According to DFT (r2SCAN), a random mixed crystal of BaNb0.5Zr0.5O3 (Pm-3m, no. 221) has a ΔE_f of -3.3 eV per atom.
According to r²SCAN+rVV10, Mg3Te2Se (Cc, no. 9) has a ΔE_f of -1.2 eV per atom.
According to r²SCAN+rVV10, NiCoTe4 (P2/m) has a ΔE_f of -0.2 eV per atom.
At the r²SCAN+U level, alpha-VO(TeO3) (P21/c, no. 14) shows a ΔE_f of -1.8 eV per atom.